We ran HSE on a palladium substitutional on gallium in wurtzite GaN (charge +1, spin 1, about C3v symmetry, nucleus: Ga with 4 N at 1.93 to 2.00 Å, 3.23 Å from the atom with the most spin, mean of 3 alike) and found that its ⁶⁹Ga quadrupole coupling constant is 17.5 MHz, its asymmetry parameter of the electric-field-gradient (EFG) tensor is 0.38, its integrated spin magnetization in the atom's Voronoi volume is 0.004 electrons, its local s-channel spin population (PAW-sphere projection) is 0.001 electrons and its p contribution to the site's PAW-sphere spin magnetisation is 0.004 electrons.